Simulation summary

1. MgIn2Se2Te2 (space group C2, no. 5): r2SCAN (remark: doubtful) harmonic mean of the directional hole effective masses 0.331 m_0
2. ordered Rb0.5K0.5ClF6 (space group R-3, no. 148), (11-20) in-plane biaxial strain of +2%, no out-of-plane cell relaxation: r2SCAN (remark: doubtful) harmonic mean of the directional hole effective masses 6.025 m_0
3. Ga2Al2NP3 (space group Cm): WC harmonic mean of the directional hole effective masses 0.263 m_0
4. InSnCrCl6 (space group P3): r2SCAN+rVV10 harmonic mean of the directional hole effective masses 1.983 m_0, maximum spin magnetic moment on a single atom 2.771 μ_B
5. CsLiCdSe2 (space group Cm): PBEsol (remark: doubtful: it relaxed to a cell whose proportions differ from the given one's by over 8%) harmonic mean of the directional hole effective masses 0.657 m_0, energy difference ΔE with respect to the I-4m2 ordered configuration 21.95 meV atom⁻¹
6. WO3 (space group Pm-3m): GLLB-SC harmonic mean of the directional hole effective masses 2.095 m_0
7. Rb2NaFeBr6 (space group Fm-3m, no. 225), using the Cs2NaFeBr6 cell parameters: mBEEF (remark: doubtful) harmonic mean of the directional hole effective masses 1.541 m_0
8. C26H10N4S4 (space group P-1, no. 2): rev-vdW-DF2 (remark: doubtful) harmonic mean of the directional hole effective masses 3.186 m_0